Formula & Symmetry & Case & Functional & Remark & Substitution energy E$_{sub}$ [eV] \\
\hline
ordered Sn$_{0.5}$Ge$_{0.5}$S$_{0.5}$Te$_{0.5}$ & R3m & indium replacing tin, 1/7 substitution & PBE & - & 0.26 \\
ZnO & F-43m & Cu substituting for Zn, 1 in 16 & PBEsol & - & 2.71 \\
Al4TeSe2S & P3m1 & Bi substituting for Se (site 2 of 2), 1 in 8 & SevenNet-l3i5+D3(BJ) (machine-learned potential) & - & 2.32 \\
ordered HgS$_{0.5}$Se$_{0.5}$ & P3m1 & bromine replacing sulfur (site 1 of 2), 1/8 substitution & r2SCAN & - & -0.27 \\
AlBNP & P3m1 & germanium replacing aluminum, 1/9 substitution & LDA & doubtful: it includes the strain energy of another functional's geometry & 1.75 \\
Li3SbTe4 & P-43m & P substituting for Te, 1 in 16 & MACE-MPA-0 (machine-learned potential) & - & 1.53 \\
TiSi (titanium monosilicide) & Cmmm & scandium replacing titanium, 1/16 substitution & PBEsol & - & 0.27 \\
Mg2SnSe3 & Immm & Bi substituting for Sn, 1 in 5 & MACE-MPA-0 (machine-learned potential) & - & 0.55 \\